Calculated properties

Crystal  Symmetry  Case  Functional  Result
Nd2MgSe4  No. 227  -  r²SCAN+rVV10  formation energy per atom -1.92 eV per atom
Ta6Nb  R-3  (21-31) surface  r2SCAN  adsorption energy of intact NH3 (r²SCAN) -0.99 eV
Ba3Hf2O7  No. 139  -  HSE06  computed minimum vertical gap between the valence and conduction bands 5.29 eV
HfTi5N5  No. 12  -  r2SCAN  cell volume per atom 10.8 Å3/atom